Simulation summary

We ran HSE06+D3(BJ) on BaBi2O4 (C2/m) (at a pressure of 4.5 GPa) and found that its volume per atom is 17 Å3/atom.